| formula | system | method | remark | result |
|---|---|---|---|---|
| gas-phase reaction WOCl4 + NH3 → WOCl3(NH2) + HCl | - | CCSD(T)//PBE0-D3(BJ) | not checked against measurements | enthalpy of reaction at 298 K 16.5 kJ/mol |
| the gas-phase reaction SeH(NHtBu) → Se + tBuNH2 | - | ωB97M(2)//PBE0-D3(BJ) | not checked against measurements | enthalpy of reaction at 298 K 120.8 kJ/mol |
| gas-phase reaction Al(iBu)3 → AlH(iBu)2 + Me2C=CH2 | - | PBE0-D3(BJ) | not checked against measurements | enthalpy of reaction at 298 K 115.3 kJ/mol; reaction entropy ΔSr (298 K, 1 bar) 183 J/(mol K) |
| gas-phase reaction Al(CH3CH(CH2)CH3)2(hfac) → Al(CH3CH(CH2)CH3)(CH3CHCH2)(hfac) + CH3 | hfac: hexafluoroacetylacetonate | PBE0-D3(BJ) | not checked against measurements | enthalpy of reaction at 298 K 259.9 kJ/mol; reaction entropy ΔS at T = 298 K and p = 1 bar 177 J/(mol K) |
| the gas-phase reaction SiH3OCH3 → SiHOCH3 + H2 | - | rev-vdW-DF2//PBE0-D3(BJ) | not checked against measurements | enthalpy of reaction at 298 K 160.9 kJ/mol |
| gas-phase reaction MoF6 + cyclo[NHSiH2NHSiH2] → Mo(NHSiH2NHSiH2F)F5 | second reactant: a molecular model of a silazane ring of two Si; surface modeled: silicon nitride | PBE0-D3(BJ)//ωB97X-D3(BJ) | not checked against measurements; a structure keeps a stray imaginary mode | ΔH_rxn at 298 K -156.7 kJ/mol |
| the gas-phase reaction Al(acac)I2 → Al(CH3)I2 + CH3C(O)CHCO | acac: acetylacetonate | ωB97M(2)//PBE0-D3(BJ) | not checked against measurements | enthalpy of reaction at 298 K 350.6 kJ/mol |
| gas-phase reaction AsH2(NEt2) → AsH3 + EtN=CHMe | - | r2SCAN-D4//PBE0-D3(BJ) | not checked against measurements | enthalpy of reaction at 298 K 33.8 kJ/mol |
| gas-phase reaction Ru(EtCp)(dmpd) + NH3 → Ru(EtCp)(NH2) + Hdmpd | dmpd: 2,4-dimethylpentadienyl | ωB97M(2)//PBE0-D3(BJ) | not checked against measurements | enthalpy of reaction at 298 K 242.8 kJ/mol |
| gas-phase reaction WCl5 + SiF(OH)(OSiH3)2 → W(OSiF(OSiH3)2)Cl4 + HCl | second reactant: a molecular model of a silanol beside a fluoride; surface modeled: silica | r2SCAN-D4//ωB97X-D3(BJ) | not checked against measurements; strong spin-orbit coupling is left out | ΔH_rxn at 298 K -36.0 kJ/mol |
| the gas-phase reaction TiCp2Me2 + SiH4 → TiCp2HMe + SiH3Me | - | PBE0-D3(BJ) | not checked against measurements | enthalpy of reaction at 298 K -32.7 kJ/mol; reaction entropy ΔSr (298 K, 1 bar) 29 J/(mol K) |
| gas-phase silylation Rh(acac)3 + SiH4 → Rh(SiH3)(acac)2 + Hacac | Hacac: acetylacetone (enol), acac: acetylacetonate | r2SCAN-D4//ωB97X-D3(BJ) | not checked against measurements | ΔH_rxn at 298 K 12.9 kJ/mol |
| gas-phase reaction Co(MeCp)(chd) + NH3 → Co(NH2)(chd) + MeCpH | chd: 1,3-cyclohexadiene | r2SCAN-D4//PBE0-D3(BJ) | not checked against measurements; a ground state's spin is unsure | enthalpy of reaction at 298 K 208.5 kJ/mol |
| gas-phase conversion of HfCl4 to Hf(CH3O)Cl3 via protonolysis by CH3OH with release of HCl | - | PBE0-D3(BJ)//ωB97X-D3(BJ) | the same calculation in ωB97M-V missed its lab check on transition metals' reaction enthalpies | ΔH_rxn at 298 K -1.6 kJ/mol |
| the gas-phase reaction RuH2(PF3)4 → Ru(PF3)4 + H2 | - | CCSD(T)//PBE0-D3(BJ) | not checked against measurements | enthalpy of reaction at 298 K 162.9 kJ/mol |
| vapor-phase conversion of GaF3 and Al(C2H5)3 into Ga(C2H5)F2 and Al(C2H5)2F by exchange of ligands | - | ωB97M-V//ωB97X-D3(BJ) | not checked against measurements | ΔH_rxn at 298 K -147.0 kJ/mol; Gibbs free energy of reaction at 100 °C and 1 bar -157.2 kJ/mol; Gibbs free energy of reaction at 200 °C and 1 bar -159.9 kJ/mol; Gibbs free energy of reaction at 300 °C and 1 bar -162.6 kJ/mol; Gibbs free energy of reaction at 400 °C and 1 bar -165.2 kJ/mol |
| the gas-phase addition Ta((CH3)3CN)(N(CH3)2)3 + BH3 → TaH(BH2NC(CH3)3)(N(CH3)2)3 | - | r2SCAN-D4//ωB97X-D3(BJ) | not checked against measurements | ΔH_rxn at 298 K -135.9 kJ/mol |
| gas-phase reaction InMe2(OiPr) + H2O → InMe(OH)(OiPr) + CH4 | - | ωB97M-V//PBE0-D3(BJ) | not checked against measurements | enthalpy of reaction at 298 K -52.6 kJ/mol; ΔG_rxn at 298 K and 1 bar -47 kJ/mol; ΔG_rxn at 500 K and 1 bar -44 kJ/mol; ΔG_rxn at 700 K and 1 bar -41 kJ/mol |
| gas-phase oxidative addition of CH3CH2I to Ru(dmbd)(CO)2 to give Ru(C2H5)(dmbd)I(CO)2 | dmbd: 2,3-dimethylbutadiene | r2SCAN-D4//ωB97X-D3(BJ) | the same calculation in ωB97M-V missed its lab check on transition metals' reaction enthalpies | ΔH_rxn at 298 K -90.8 kJ/mol |
| gas-phase reaction MoEt6 → MoHEt5 + C2H4 | - | r2SCAN-D4//PBE0-D3(BJ) | not checked against measurements | enthalpy of reaction at 298 K 66.2 kJ/mol |
| gas-phase formation of Zr(SiH3)F3 and SiH3F from ZrF4 and Si2H6 by silylation | - | PW6B95-D3(BJ)//ωB97X-D3(BJ) | not checked against measurements | ΔH_rxn at 298 K 97.1 kJ/mol |
| gas-phase ligand exchange Al(CH3CH(CH3)O)(CH3)2 + BH3 → AlH(CH3)2 + BH2OCH(CH3)2 | - | PW6B95-D3(BJ)//ωB97X-D3(BJ) | not checked against measurements | ΔH_rxn at 298 K -19.6 kJ/mol |
| gas-phase reaction Ga(NEtMe)3 → Ga(NHMe)(NEtMe)2 + C2H4 | - | CCSD(T)//PBE0-D3(BJ) | not checked against measurements | enthalpy of reaction at 298 K 74.0 kJ/mol |
| gas-phase reaction BHF2 → BF + HF | - | ωB97M-V//PBE0-D3(BJ) | not checked against measurements | enthalpy of reaction at 298 K 355.1 kJ/mol |
| protonolysis reaction MoF6 + (CH3)3CNH2 → Mo((CH3)3CNH)F5 + HF in the gas phase | - | PW6B95-D3(BJ)//ωB97X-D3(BJ) | the same calculation in ωB97M-V missed its lab check on transition metals' reaction enthalpies | ΔH_rxn at 298 K -4.9 kJ/mol |
| vapor-phase Si2H6 addition to MoO2I2 producing MoO(SiH3O)(SiH3)I2 | - | ωB97M-V//ωB97X-D3(BJ) | not checked against measurements | ΔH_rxn at 298 K -83.9 kJ/mol; Gibbs free energy of reaction at 100 °C and 1 bar -25.0 kJ/mol; Gibbs free energy of reaction at 200 °C and 1 bar -8.4 kJ/mol; Gibbs free energy of reaction at 300 °C and 1 bar 8.2 kJ/mol; Gibbs free energy of reaction at 400 °C and 1 bar 24.7 kJ/mol |
| gas-phase oxidative addition Ru(dmbd)(CO)2 + SiH4 → RuH(SiH3)(dmbd)(CO)2 | dmbd: 2,3-dimethylbutadiene | PW6B95-D3(BJ)//ωB97X-D3(BJ) | the same calculation in ωB97M-V missed its lab check on transition metals' reaction enthalpies; the bond is only partly broken in the product | ΔH_rxn at 298 K -101.8 kJ/mol |
| the gas-phase ligand exchange Ta(CH3)3Cl2 + Al(CH3)3 → Ta(CH3)4Cl + Al(CH3)2Cl | - | ωB97M-V//ωB97X-D3(BJ) | not checked against measurements | ΔH_rxn at 298 K 20.0 kJ/mol; Gibbs free energy of reaction at 100 °C and 1 bar 12.0 kJ/mol; Gibbs free energy of reaction at 200 °C and 1 bar 9.3 kJ/mol; Gibbs free energy of reaction at 300 °C and 1 bar 6.5 kJ/mol; Gibbs free energy of reaction at 400 °C and 1 bar 3.7 kJ/mol |
| gas-phase reaction Al(iPr)3 + HF → Al(iPr)2F + C3H8 | - | CCSD(T)//PBE0-D3(BJ) | - | enthalpy of reaction at 298 K -212.1 kJ/mol |
| gas-phase reaction HfCl3(NMe2) → HfHCl3 + MeN=CH2 | - | ωB97M-V//PBE0-D3(BJ) | not checked against measurements | enthalpy of reaction at 298 K 225.2 kJ/mol; ΔG_rxn at 298 K and 1 bar 177 kJ/mol; ΔG_rxn at 500 K and 1 bar 143 kJ/mol; ΔG_rxn at 700 K and 1 bar 108 kJ/mol |
| gas-phase reaction SiMe3(NEtMe) → SiMe3(NHMe) + C2H4 | - | ωB97M-V//PBE0-D3(BJ) | not checked against measurements | enthalpy of reaction at 298 K 75.9 kJ/mol; ΔG_rxn at 298 K and 1 bar 25 kJ/mol; ΔG_rxn at 500 K and 1 bar -11 kJ/mol; ΔG_rxn at 700 K and 1 bar -46 kJ/mol |
| gas-phase reaction Ir(CH2CHCH2)(CO)3 → Ir(CO)3 + CH2CHCH2 | - | optB88-vdW//PBE0-D3(BJ) | not checked against measurements | enthalpy of reaction at 298 K 238.8 kJ/mol |